Simulation summary

Compound  Symmetry  Functional  Calculated minimum direct band gap [eV]
Ba2ZnTeF4  Pm  r2SCAN meta-GGA  3.41